- cubic copper [Fm3̄m, cubic], complex of an interstitial H atom and a substitutional S_Cu defect, 108-site supercell, pair separation 4.00 Å, 1 common host neighbor, H coordinated by 6 Cu: RPBE on rescaled r2SCAN geometries (remark: not checked against measurements) binding energy (positive for attraction) -0.017 eV